DFT results

r2SCAN gives CsCl-type CaHg (space group Pm-3m) (remark: without LO-TO splitting) a highest-frequency Γ mode without LO–TO splitting of 124 1/cm.
LDA predicts that Ga₃Al₂P₂As₃ (space group R3m) has a calculated minimum direct band gap of 1.123 eV.